DFT results

compound & symmetry & method & stiffness matrix element C44 [GPa] \\
\hline
intermetallic Cr$_{3}$Fe$_{3}$Sn$_{2}$ & No. 187 & PET-OMat-S (machine-learned potential) & 64.97 \\